Simulation summary

## pristine α-Al2O3(0001), surface Al atom (bonded to 3 O, and to F of the adsorbate; 0.2 Å above the adsorbate-free surface's top heavy atom) beside intact adsorbed hexafluorobutadiene, areal coverage of 0.73 per square nanometer
r2SCAN on r2SCAN+rVV10 geometries results
net Bader charge of the aluminum atom in the ground state: 2.48 e
QTAIM charge of Al in the presence of the core hole, including the hole's charge: 2.96 e